Relaxed structures from a DFT study of Ga on Al's site at the Al core of the 90° Shockley partial in AlSb (F-43m)

They can include metastable forms and reference structures, such as a clean host or a free molecule. Learned potentials proposed many of the starting structures, and made any amorphous part.

The defect in the dipole's cell (Al287GaSb288, charge +2), relaxed in r2SCAN:
576
Lattice="21.3824 -21.4636 0.0156 23.9224 21.4636 -0.0279 0 0 17.4789" pbc="T T T"
Al 24.748 -17.425 0.014
Sb 24.635 -14.752 0.009
Sb 17.072 -14.744 0.012
Al 19.599 -13.847 0.013
Sb 11.959 -11.18 0.023
Sb 19.563 -11.166 0.01
Sb 27.092 -11.151 0.004
Al 22.089 -10.275 0.008
Sb 22.125 -7.596 0.008
Sb 29.623 -7.614 0.004
Al 32.134 -6.753 0.025
Al 9.375 -6.685 0.017
Al 17.094 -6.695 0.003
Al 24.649 -6.698 0.005
Sb 32.194 -4.076 0.024
Sb 9.281 -4.001 0.019
Sb 17.221 -4.016 0
Sb 24.777 -4.018 0.003
Al 4.177 -3.127 0.011
Al 19.788 -3.128 0.004
Al 27.305 -3.113 -0.004
Sb 20.155 -0.466 0
Al 1.242 0.461 0.012
Sb 23.029 3.127 -0.001
Sb 38.591 3.087 0.013
Sb 15.636 3.239 0.006
Al 25.567 4.041 -0.001
Al 41.114 4.041 -0.009
Al 18.128 4.08 0.005
Sb 33.327 6.649 0.036
Sb 18.202 6.735 0.011
Sb 25.689 6.715 0.002
Al 20.705 7.617 0.003
Al 28.226 7.599 0.007
Al 35.872 7.574 0.002
Sb 13.216 10.257 -0.009
Sb 20.729 10.284 0.008
Sb 28.267 10.281 0.003
Al 15.722 11.123 0.032
Al 23.233 11.187 -0.002
Al 30.8 11.169 0.016
Sb 23.192 13.864 -0.006
Sb 30.774 13.857 -0.003
Al 18.187 14.673 -0.007
Al 25.702 14.758 -0.009
Sb 25.585 17.437 -0.021
Al 20.55 18.314 -0.018
Sb 3.804 -0.455 0.074
Al 8.656 0.455 0.076
Al 33.303 3.945 0.089
Sb 15.695 13.782 0.077
Al 34.716 -3.279 0.216
Ga 15.036 0.668 0.323
Sb 35.25 -0.668 0.737
Al 12.719 0.67 1.403
Sb 37.897 -0.666 1.931
Sb 13.323 -3.898 2.026
Al 13.262 -6.609 2.122
Sb 31.337 -0.502 2.128
Al 26.468 0.468 2.108
Sb 11.955 3.177 2.06
Al 7.063 4.089 2.141
Al 9.475 7.637 2.128
Sb 18.493 -18.321 2.192
Al 21.005 -17.415 2.196
Sb 20.874 -14.743 2.194
Sb 28.365 -14.718 2.173
Al 15.755 -13.889 2.197
Al 23.385 -13.848 2.191
Sb 15.751 -11.186 2.19
Sb 23.344 -11.174 2.189
Sb 30.83 -11.177 2.173
Al 33.349 -10.356 2.186
Al 18.291 -10.281 2.197
Al 25.852 -10.272 2.191
Al 10.696 -10.243 2.211
Sb 33.338 -7.71 2.191
Sb 18.333 -7.591 2.203
Sb 25.88 -7.601 2.189
Sb 10.71 -7.528 2.199
Al 20.876 -6.703 2.195
Al 28.393 -6.72 2.184
Sb 5.492 -4.003 2.204
Sb 21.009 -4.022 2.2
Sb 28.49 -4.043 2.182
Al 38.261 -3.308 2.191
Al 31.002 -3.178 2.203
Al 8.018 -3.064 2.239
Al 15.963 -3.068 2.16
Al 23.553 -3.113 2.186
Sb 16.517 -0.44 2.248
Sb 23.905 -0.445 2.166
Al 5.095 0.467 2.244
Al 19.022 0.46 2.208
Al 42.807 0.479 2.15
Sb 4.608 3.119 2.181
Sb 19.299 3.127 2.191
Sb 26.835 3.13 2.172
Al 37.184 3.894 2.195
Al 21.812 4.034 2.188
Al 29.416 3.999 2.181
Al 14.402 4.161 2.154
Sb 37.135 6.612 2.18
Sb 21.928 6.706 2.188
Sb 29.505 6.688 2.185
Sb 14.455 6.798 2.19
Al 16.97 7.613 2.195
Al 24.443 7.616 2.187
Al 32.061 7.56 2.23
Sb 16.977 10.267 2.212
Sb 24.484 10.294 2.186
Sb 32.092 10.268 2.2
Al 19.475 11.162 2.192
Al 27.006 11.191 2.186
Sb 19.434 13.83 2.192
Sb 26.98 13.873 2.179
Al 21.926 14.742 2.18
Al 29.505 14.775 2.184
Sb 21.806 17.417 2.168
Al 24.295 18.329 2.163
Sb 23.954 21.003 2.166
Al 35.833 -6.858 2.303
Sb 34.536 3.035 2.325
Sb 35.795 -4.207 2.43
Sb 7.696 -0.389 2.403
Al 33.787 0.456 2.658
Sb 12.767 -0.401 3.948
Al 38.91 0.457 4.233
Sb 14.509 -7.524 4.34
Al 12.148 -3.013 4.261
Sb 27.582 -0.454 4.333
Sb 41.5 -0.46 4.272
Al 30.091 0.461 4.259
Sb 15.564 3.13 4.322
Al 41.11 4.032 4.342
Al 10.745 4.122 4.271
Sb 10.725 6.775 4.301
Sb 25.568 17.423 4.35
Al 20.551 18.335 4.345
Sb 22.258 -18.331 4.381
Al 24.754 -17.421 4.379
Sb 17.069 -14.754 4.376
Sb 24.629 -14.754 4.377
Al 19.598 -13.856 4.377
Al 27.125 -13.856 4.371
Sb 11.961 -11.19 4.388
Sb 19.566 -11.177 4.376
Sb 27.077 -11.193 4.372
Al 22.091 -10.284 4.375
Al 29.581 -10.323 4.361
Al 14.488 -10.237 4.365
Sb 29.574 -7.671 4.369
Sb 22.13 -7.606 4.374
Al 32.095 -6.893 4.376
Al 17.072 -6.662 4.382
Al 24.649 -6.701 4.372
Al 9.453 -6.563 4.387
Sb 32.088 -4.258 4.365
Sb 39.487 -4.102 4.405
Sb 17.168 -3.97 4.39
Sb 24.773 -4.026 4.368
Sb 9.48 -3.826 4.387
Al 4.152 -3.138 4.378
Al 19.758 -3.11 4.38
Al 27.296 -3.126 4.364
Sb 3.8 -0.464 4.38
Sb 20.136 -0.447 4.439
Al 1.265 0.469 4.358
Al 15.278 0.455 4.411
Al 22.701 0.461 4.383
Sb 23.041 3.127 4.369
Sb 30.664 3.093 4.393
Sb 38.567 3.115 4.36
Sb 8.248 3.253 4.352
Al 18.068 4.023 4.367
Al 25.581 4.037 4.36
Sb 33.323 6.638 4.442
Sb 18.174 6.692 4.379
Sb 25.704 6.718 4.365
Al 13.219 7.649 4.37
Al 20.682 7.59 4.371
Al 28.241 7.613 4.366
Al 35.872 7.56 4.373
Sb 13.209 10.294 4.377
Sb 20.716 10.26 4.372
Sb 28.292 10.304 4.365
Al 15.73 11.111 4.404
Al 23.22 11.173 4.371
Al 30.829 11.216 4.375
Sb 15.714 13.758 4.447
Sb 23.182 13.85 4.365
Sb 30.839 13.924 4.362
Al 18.188 14.692 4.386
Al 25.691 14.747 4.361
Al 33.29 3.932 4.51
Al 34.509 -3.305 4.607
Al 8.801 0.664 4.657
Sb 34.004 -0.683 5.145
Al 11.184 0.671 5.791
Sb 31.346 -0.672 6.311
Sb 11.921 3.17 6.446
Sb 15.771 -11.152 6.547
Sb 30.833 -11.179 6.545
Al 13.257 -6.611 6.544
Sb 13.312 -3.896 6.53
Al 30.955 -3.304 6.538
Sb 37.905 -0.512 6.469
Al 26.444 0.483 6.541
Al 42.78 0.465 6.463
Al 21.799 4.022 6.55
Al 14.411 4.059 6.51
Sb 14.438 6.719 6.538
Al 9.483 7.629 6.5
Sb 26.973 13.859 6.544
Al 21.925 14.747 6.547
Al 29.498 14.753 6.542
Sb 21.808 17.426 6.533
Al 24.298 18.338 6.533
Sb 23.961 21.015 6.506
Sb 18.468 -18.331 6.559
Al 20.987 -17.427 6.564
Sb 20.862 -14.753 6.566
Sb 28.365 -14.71 6.571
Al 23.375 -13.86 6.564
Al 15.799 -13.842 6.561
Sb 23.333 -11.186 6.563
Al 18.309 -10.268 6.558
Al 25.841 -10.288 6.555
Al 33.343 -10.328 6.578
Al 10.697 -10.248 6.572
Sb 33.334 -7.679 6.587
Sb 18.347 -7.586 6.553
Sb 25.861 -7.62 6.559
Sb 10.71 -7.533 6.568
Al 28.374 -6.759 6.557
Al 35.841 -6.849 6.641
Al 20.887 -6.702 6.557
Sb 28.441 -4.095 6.557
Sb 5.473 -4.029 6.554
Sb 21.018 -4.025 6.553
Al 38.223 -3.193 6.566
Al 7.994 -3.089 6.555
Al 15.925 -3.056 6.599
Al 23.562 -3.117 6.555
Sb 23.914 -0.452 6.564
Al 4.924 0.476 6.593
Al 18.839 0.46 6.611
Sb 4.606 3.139 6.552
Sb 19.273 3.114 6.555
Sb 26.816 3.143 6.555
Al 29.38 4.031 6.552
Al 37.281 4.016 6.581
Al 7.075 4.098 6.564
Sb 21.922 6.698 6.555
Sb 29.492 6.712 6.559
Sb 37.194 6.701 6.556
Al 16.947 7.588 6.563
Al 24.442 7.604 6.55
Al 32.043 7.591 6.598
Sb 16.968 10.246 6.587
Sb 24.482 10.283 6.552
Sb 32.086 10.29 6.568
Al 19.472 11.138 6.558
Al 27.005 11.176 6.55
Sb 19.443 13.802 6.556
Sb 35.808 -4.198 6.719
Sb 7.434 -0.456 6.668
Sb 34.743 3.086 6.7
Sb 16.221 -0.382 6.755
Al 35.474 0.501 7.021
Sb 11.173 -0.435 8.338
Al 11.821 -3.054 8.631
Al 39.156 0.447 8.602
Al 30.35 0.457 8.613
Al 10.751 4.114 8.638
Sb 22.254 -18.334 8.749
Sb 24.635 -14.75 8.748
Al 27.122 -13.811 8.743
Sb 27.092 -11.151 8.743
Al 14.497 -10.266 8.737
Al 22.089 -10.276 8.748
Al 29.604 -10.282 8.73
Sb 14.538 -7.57 8.709
Sb 22.125 -7.597 8.749
Sb 29.623 -7.615 8.742
Al 17.093 -6.697 8.743
Al 24.65 -6.699 8.746
Sb 39.479 -4.13 8.724
Sb 17.217 -4.016 8.741
Sb 24.777 -4.019 8.744
Al 19.785 -3.13 8.744
Al 27.306 -3.114 8.737
Sb 20.14 -0.465 8.742
Sb 27.754 -0.452 8.661
Sb 41.662 -0.469 8.684
Al 22.678 0.466 8.728
Sb 8.302 3.142 8.726
Sb 23.025 3.128 8.739
Sb 30.696 3.113 8.71
Sb 15.619 3.265 8.739
Al 25.566 4.042 8.738
Al 41.114 4.041 8.73
Al 18.128 4.083 8.739
Sb 18.199 6.736 8.748
Sb 25.689 6.716 8.742
Sb 10.714 6.763 8.684
Al 13.222 7.607 8.723
Al 20.704 7.618 8.741
Al 28.227 7.601 8.747
Al 35.872 7.574 8.742
Sb 13.216 10.256 8.731
Sb 20.728 10.284 8.747
Sb 28.269 10.284 8.742
Al 23.232 11.188 8.737
Sb 23.192 13.864 8.733
Sb 30.778 13.864 8.737
Al 18.187 14.672 8.732
Al 25.703 14.759 8.73
Sb 25.587 17.438 8.719
Al 20.55 18.314 8.721
Al 24.751 -17.423 8.754
Sb 17.072 -14.744 8.751
Al 19.599 -13.846 8.753
Sb 11.959 -11.179 8.762
Sb 19.563 -11.165 8.75
Al 32.135 -6.754 8.764
Al 9.382 -6.678 8.755
Sb 32.194 -4.077 8.763
Sb 9.29 -3.988 8.757
Al 4.18 -3.125 8.751
Sb 3.806 -0.454 8.813
Al 1.242 0.462 8.751
Al 8.666 0.474 8.827
Sb 38.591 3.087 8.752
Al 33.304 3.945 8.829
Sb 33.327 6.649 8.775
Al 15.721 11.122 8.771
Al 30.803 11.173 8.755
Sb 15.694 13.78 8.816
Al 34.716 -3.279 8.956
Al 15.116 0.674 9.008
Sb 35.25 -0.668 9.476
Al 12.711 0.671 10.213
Sb 37.897 -0.666 10.671
Sb 13.315 -3.907 10.774
Al 26.464 0.468 10.847
Sb 11.93 3.176 10.811
Sb 18.493 -18.32 10.931
Al 21.005 -17.414 10.935
Sb 20.874 -14.743 10.933
Sb 28.364 -14.714 10.913
Al 15.755 -13.889 10.936
Al 23.385 -13.848 10.931
Sb 15.75 -11.185 10.929
Sb 23.344 -11.175 10.929
Sb 30.831 -11.175 10.912
Al 33.35 -10.357 10.927
Al 18.29 -10.28 10.937
Al 25.852 -10.273 10.931
Sb 33.339 -7.711 10.93
Sb 18.331 -7.589 10.944
Sb 25.881 -7.602 10.928
Sb 10.707 -7.53 10.939
Al 20.875 -6.704 10.935
Al 28.394 -6.722 10.923
Al 13.259 -6.618 10.864
Sb 5.495 -4.001 10.943
Sb 21.006 -4.022 10.941
Sb 28.491 -4.045 10.921
Al 38.261 -3.309 10.931
Al 31.003 -3.178 10.942
Al 15.95 -3.09 10.906
Al 23.552 -3.113 10.926
Sb 31.339 -0.502 10.868
Sb 23.898 -0.445 10.907
Al 19.003 0.47 10.945
Al 42.804 0.479 10.887
Sb 4.609 3.121 10.923
Sb 19.289 3.132 10.931
Sb 26.834 3.13 10.911
Al 37.185 3.894 10.934
Al 21.808 4.035 10.927
Al 29.415 3.999 10.92
Al 7.064 4.094 10.885
Al 14.385 4.152 10.908
Sb 37.135 6.613 10.919
Sb 21.926 6.707 10.927
Sb 29.504 6.688 10.925
Sb 14.449 6.791 10.932
Al 9.474 7.639 10.867
Al 16.966 7.607 10.937
Al 24.442 7.616 10.926
Sb 24.484 10.295 10.925
Sb 32.091 10.268 10.94
Al 19.473 11.16 10.932
Al 27.007 11.191 10.925
Sb 19.433 13.828 10.931
Sb 26.982 13.874 10.918
Al 21.925 14.741 10.919
Al 29.507 14.777 10.924
Sb 21.805 17.415 10.907
Al 24.295 18.328 10.902
Sb 23.95 21.002 10.902
Al 10.695 -10.245 10.951
Al 35.833 -6.859 11.043
Al 8.022 -3.061 10.979
Sb 16.481 -0.452 11.015
Al 5.096 0.469 10.982
Al 32.061 7.559 10.97
Sb 16.974 10.262 10.951
Sb 7.705 -0.385 11.148
Sb 34.536 3.035 11.064
Sb 35.795 -4.207 11.169
Al 33.788 0.456 11.398
Sb 12.779 -0.421 12.74
Al 12.142 -3.032 13.014
Sb 41.5 -0.46 13.011
Al 30.091 0.461 12.997
Al 38.91 0.457 12.972
Al 10.74 4.137 13.029
Sb 10.722 6.785 13.043
Sb 22.258 -18.331 13.12
Al 24.753 -17.421 13.121
Sb 17.069 -14.754 13.115
Sb 24.628 -14.754 13.117
Al 19.598 -13.857 13.116
Al 27.125 -13.856 13.114
Sb 11.961 -11.19 13.128
Sb 19.566 -11.177 13.115
Sb 27.077 -11.193 13.113
Al 22.092 -10.284 13.114
Al 29.581 -10.324 13.101
Al 14.488 -10.239 13.106
Sb 29.574 -7.672 13.109
Sb 22.13 -7.607 13.113
Sb 14.508 -7.527 13.083
Al 32.095 -6.894 13.115
Al 17.069 -6.661 13.125
Al 24.65 -6.702 13.111
Al 9.451 -6.567 13.13
Sb 32.089 -4.259 13.104
Sb 39.487 -4.103 13.144
Sb 17.162 -3.966 13.139
Sb 24.774 -4.026 13.106
Sb 9.474 -3.83 13.131
Al 4.152 -3.138 13.118
Al 19.753 -3.109 13.12
Al 27.297 -3.127 13.102
Sb 3.792 -0.466 13.112
Sb 27.583 -0.455 13.07
Al 1.259 0.468 13.092
Al 22.685 0.463 13.119
Sb 15.56 3.129 13.071
Sb 23.036 3.126 13.108
Sb 30.664 3.093 13.132
Sb 38.567 3.115 13.099
Sb 8.246 3.255 13.096
Al 18.065 4.022 13.116
Al 25.578 4.036 13.098
Al 41.11 4.032 13.081
Sb 18.172 6.691 13.121
Sb 25.702 6.717 13.105
Al 13.22 7.647 13.115
Al 20.681 7.589 13.112
Al 28.24 7.612 13.105
Al 35.872 7.56 13.113
Sb 13.21 10.292 13.117
Sb 20.715 10.259 13.112
Sb 28.291 10.303 13.105
Al 15.731 11.11 13.145
Al 23.219 11.172 13.11
Al 30.828 11.214 13.115
Sb 23.181 13.849 13.104
Sb 30.837 13.922 13.102
Al 18.188 14.692 13.126
Al 25.69 14.746 13.1
Sb 25.567 17.422 13.089
Al 20.551 18.335 13.084
Sb 20.11 -0.443 13.182
Al 15.275 0.456 13.202
Al 33.29 3.932 13.249
Sb 33.322 6.638 13.182
Sb 15.715 13.758 13.187
Al 34.509 -3.305 13.347
Al 8.807 0.67 13.402
Sb 34.005 -0.683 13.884
Al 11.191 0.668 14.561
Sb 31.346 -0.672 15.049
Sb 37.906 -0.511 15.21
Al 42.78 0.465 15.202
Sb 11.92 3.174 15.189
Al 9.481 7.632 15.245
Sb 23.962 21.014 15.244
Sb 18.467 -18.332 15.298
Al 20.986 -17.427 15.303
Sb 20.861 -14.753 15.305
Sb 28.365 -14.713 15.312
Al 23.375 -13.861 15.304
Al 15.799 -13.843 15.301
Sb 15.771 -11.154 15.287
Sb 23.333 -11.186 15.303
Sb 30.833 -11.176 15.287
Al 18.309 -10.269 15.297
Al 25.841 -10.289 15.296
Al 33.343 -10.327 15.318
Al 10.696 -10.249 15.312
Sb 33.335 -7.678 15.326
Sb 18.347 -7.587 15.293
Sb 25.861 -7.621 15.298
Sb 10.708 -7.535 15.31
Al 28.374 -6.76 15.297
Al 20.887 -6.701 15.295
Al 13.257 -6.614 15.287
Sb 28.441 -4.095 15.296
Sb 5.47 -4.032 15.295
Sb 21.018 -4.024 15.29
Sb 13.312 -3.9 15.28
Al 30.955 -3.303 15.277
Al 38.223 -3.193 15.306
Al 7.988 -3.088 15.299
Al 23.562 -3.117 15.293
Al 15.92 -3.037 15.349
Sb 23.911 -0.451 15.296
Al 4.913 0.469 15.324
Al 26.442 0.483 15.275
Sb 4.605 3.136 15.293
Sb 19.274 3.112 15.3
Sb 26.814 3.143 15.292
Al 14.417 4.048 15.273
Al 21.798 4.019 15.291
Al 29.379 4.031 15.29
Al 37.281 4.016 15.32
Al 7.074 4.094 15.313
Sb 14.44 6.712 15.282
Sb 21.921 6.696 15.295
Sb 29.492 6.711 15.299
Sb 37.194 6.7 15.296
Al 16.946 7.586 15.307
Al 24.44 7.602 15.29
Al 32.043 7.59 15.337
Sb 16.968 10.245 15.327
Sb 24.481 10.281 15.292
Sb 32.085 10.288 15.307
Al 19.472 11.137 15.298
Al 27.003 11.175 15.29
Sb 19.443 13.802 15.295
Sb 26.971 13.857 15.283
Al 21.925 14.747 15.287
Al 29.495 14.751 15.282
Sb 21.807 17.425 15.272
Al 24.298 18.337 15.273
Al 35.842 -6.849 15.381
Sb 7.415 -0.455 15.396
Al 18.82 0.46 15.369
Sb 34.743 3.086 15.439
Sb 35.808 -4.197 15.458
Sb 16.204 -0.365 15.551
Al 35.474 0.501 15.761
Sb 11.14 -0.448 17.067
Al 39.157 0.447 17.342
Al 11.803 -3.055 17.37
Sb 27.752 -0.452 17.397
Sb 41.665 -0.468 17.424
Al 30.349 0.457 17.351
Sb 30.695 3.113 17.449
Al 10.749 4.115 17.381
Sb 10.716 6.763 17.425
Sb 22.252 -18.335 17.488
Al 27.122 -13.813 17.483
Al 14.497 -10.267 17.477
Al 29.604 -10.281 17.472
Sb 14.539 -7.571 17.45
Sb 39.479 -4.129 17.464
Al 22.685 0.465 17.465
Sb 8.306 3.131 17.467
Al 13.223 7.609 17.462
